Calculated properties

the reaction Ni(CH2CHCH2)* → Ni(CH2CHCH)* + H* on Al-terminated NiAl(100) | r2SCAN+rVV10//rev-vdW-DF2 (remark: this method puts whole depositions too far uphill) | ΔE_r (each adsorbed species calculated separately): -0.02 eV
fully OH-capped Si(111) (1:1 ratio of OH to top-layer Si), etch step (*Si)3Si(OH) + HBr(g) → (*Si)2SiBr(OH) + *SiH (HBr breaking the Si-Si back bond), simulation cell of 1.15 nm² | RPBE//r2SCAN+rVV10 (remark: not checked against measurements) | product energy relative to the separated reactants: 0.52 eV